DFT results

With dielectric-dependent range-separated hybrid r²SCAN, we obtain for the adsorbed S atom on suspended monolayer GeS with the puckered, black-phosphorus-like structure (remark: the defect holds the carrier little better than the perfect sheet does; the same atoms are lower as another defect; a charge is only barely stable; such values missed their lab check) a (-1/-2) level relative to the valence band maximum of 3.17 eV, a (-1/-2) level's depth below the conduction band minimum of 0.29 eV and a (-1/-2) charge transition level relative to the vacuum level of -2.97 eV. Calculations on N in an interstitial position (N_i) in bixbyite In2O3 (ground-state configuration in each charge state) with r2SCAN meta-GGA (remark: not checked against measurements) yield a (+3/+2) level relative to the valence band maximum of 0.27 eV, a pressure dependence of the (+3/+2) level above E_V, d(E_T − E_V)/dP of -31 meV/GPa and a ∂(E_CBM − ε(+3/+2))/∂P of 64 meV/GPa. With HSE06 hybrid DFT, we obtain for interstitial Ga in wurtzite GaN (space group P63mc) (net spin 1 μB at charge +2 and 0 μB at charge +1) a (+2/+1) level relative to the valence band maximum of 2.03 eV and a (+2/+1) level's depth below the conduction band minimum of 1.18 eV. With rev-vdW-DF2, we obtain for a vacancy of Ge in free-standing monolayer GeSe (puckered) (remark: an unsure charge correction; such values missed their lab check) a (0/-2) level relative to the valence band maximum of 0.57 eV, a (0/-2) level's depth below the conduction band minimum of 0.62 eV and a (0/-2) charge transition level relative to the vacuum level of -4.15 eV. Calculations on F in an interstitial position (F_i) in 4H-SiC with HSE06 hybrid DFT (remark: a lower state may be missing; the host's gap may be too narrow; this method missed its lab check) yield a (+1/-1) level relative to the valence band maximum of 0.95 eV and a (+1/-1) level's depth below the conduction band minimum of 2.19 eV. With G₀W₀@r²SCAN + r²SCAN+rVV10 relaxation energies, we obtain for C in an interstitial position (C_i) in cristobalite-like GeSe2 (space group No. 122) (remark: a lower state may be missing; not converged with the cell's size; not checked against measurements) a (0/-1) level relative to the valence band maximum of 2.11 eV. With HSE06 hybrid DFT, we obtain for substitutional P on the O site (PO) in alpha-Ga2O3 (remark: the host's gap may be too narrow; not checked against measurements) a (+3/+1) level relative to the valence band maximum of 2.92 eV, a (+3/+1) level's depth below the conduction band minimum of 1.71 eV, a (+1/-1) level relative to the valence band maximum of 3.37 eV and a (+1/-1) level's depth below the conduction band minimum of 1.27 eV. Calculations on substitutional P on the O site (PO) in alpha-Al2O3 with DD-RSH-CAM (remark: the host's gap may be too wide; this method missed its lab check) yield a (+1/0) level relative to the valence band maximum of 4.95 eV, a (+1/0) level's depth below the conduction band minimum of 5.03 eV, a (0/-1) level relative to the valence band maximum of 5.62 eV and a (0/-1) level's depth below the conduction band minimum of 4.36 eV. With r2SCAN meta-GGA, we obtain for substitutional Ti on the Ga site (TiGa) in CuAu-I ordered InGaAs2 (space group No. 115) (alloy with ordered site occupancies, energetically preferred defect structure taken separately for each charge) (remark: one charge would lose its carrier to a band; not checked against measurements) a (+1/0) level relative to the valence band maximum of 0.31 eV, a pressure dependence of the (+1/0) level above E_V, d(E_T − E_V)/dP of -2 meV/GPa and a ∂(E_CBM − ε(+1/0))/∂P of 98 meV/GPa. With r2SCAN meta-GGA, we obtain for a complex of H in an interstitial position and substitutional C on the O site (H_i–C_O) in low quartz (SiO2) (M_tot = 1 μ_B at q = 0, M_tot = 0 μ_B at q = -1) (remark: this method missed its lab check) a (0/-1) level relative to the valence band maximum of 4.32 eV and a (0/-1) level's depth below the conduction band minimum of 2.29 eV. Calculations on substitutional As on the Ti site (AsTi) in tetragonal PbTiO3 (space group No. 99) with DD-RSH-CAM (remark: this method missed its lab check) yield a (+1/-1) level relative to the valence band maximum of 2.07 eV and a (+1/-1) level's depth below the conduction band minimum of 1.81 eV. Calculations on As on S's site in zinc-blende ZnS (space group F-43m) with HSE06 hybrid DFT (remark: a charge may not be stable; the host's gap may be too narrow; not checked against measurements) yield a (+2/+1) level relative to the valence band maximum of 0.07 eV and a (+2/+1) level's depth below the conduction band minimum of 3.31 eV. Calculations on an adatom of Y on free-standing monolayer h-BN with dielectric-dependent range-separated hybrid r²SCAN (remark: the electrons may not be bound; such values missed their lab check) yield a (0/-1) level relative to the valence band maximum of 6.65 eV and a (0/-1) charge transition level relative to the vacuum level of -1.19 eV. Calculations on substitutional Zn on the W site (ZnW) in 2H-WS2 with HSE06 hybrid DFT (remark: a lower state may be missing) yield a (0/-1) level relative to the valence band maximum of 0.24 eV, a (0/-1) level's depth below the conduction band minimum of 1.35 eV, a (-1/-2) level relative to the valence band maximum of 1.09 eV and a (-1/-2) level's depth below the conduction band minimum of 0.50 eV. Calculations on Ti in an interstitial position (Ti_i) in In4AsP3 (space group No. 215) (chemically ordered alloy) with G₀W₀@r²SCAN + r²SCAN+rVV10 relaxation energies (remark: a lower state may be missing; less sure for a partly filled d or f shell; a charge may not be stable; an unsure finite-size correction; not converged with the cell's size; not checked against measurements) yield a (+4/+3) level relative to the valence band maximum of 0.34 eV. With HSE06 hybrid DFT, we obtain for substitutional Sb on the Ta site (SbTa) in B-Ta2O5 (remark: the host's gap is unsure) a (+1/0) level relative to the valence band maximum of 0.63 eV, a (+1/0) level's depth below the conduction band minimum of 4.13 eV, a (0/-2) level relative to the valence band maximum of 3.83 eV and a (0/-2) level's depth below the conduction band minimum of 0.93 eV.